Simulation summary

At the DFT (r2SCAN) level, interstitial F in TaN in P-6m2 (most stable site, F next to 3 Ta and 6 N) shows a shortest F-Ta interatomic distance of 1.91 angstrom, a shortest F-N interatomic distance of 2.32 angstrom and a shortest distance from F to any Ta site of the undistorted host lattice of 1.70 angstrom.
At the DFT (r2SCAN) level, the bound F–vacancy pair, with the vacancy on the N site, in trigonal Ta₂N in No. 162 (most stable N vacancy site, F with 4 Ta and 2 N neighbors) shows a shortest F-Ta interatomic distance of 2.06 angstrom, a shortest F-N interatomic distance of 2.50 angstrom, a distance from F to the nearest occupied ideal Ta lattice site of 1.83 angstrom and a distance from F to the nearest N vacancy of 1.9 angstrom.